Q: What does r2SCAN give for a Cr interstitial defect (Crᵢ) in 3C-GaP?
A: The nearest-neighbor Cr-P distance (charge state +2) is 2.37 Å, the nearest-neighbor Cr-P distance (charge state 0) is 2.33 Å and the nearest-neighbor Cr-P distance (charge state -1) is 2.33 Å.